{"formula": "monoclinic gallia", "case": "zinc at the gallium position (Zn_Ga), charge 0, spin 1/2, on the Ga site with 4 O at a mean 1.84 Å, about Cs symmetry, nucleus: Ga with 6 O at 1.88 to 2.10 Å, 4.35 Å from the atom with the most spin, mean of 2 alike", "xc": "DD-PBE0 on HSE06 geometries", "remark": "the isotropic part lacks core polarization", "⁶⁹Ga isotropic hyperfine coupling [MHz]": -3.19, "b(⁶⁹Ga) (axial hf term, A∥ = a + 2b) [MHz]": 0.26}